Computed values

HfZrSiN4 (space group I212121) by PBE -> hole conductivity effective mass (directional harmonic mean) 1.034 mₑ